(10-10) SrAu2Ga surface (space group P63/mmc), 11.7 Å thick film; HSE06 (remark: doubtful: it includes the strain energy of another functional's geometry); surface energy: 0.99 J m⁻²
TaRuCoGa (space group F-43m); PBEsol; cell length a: 6.025 Å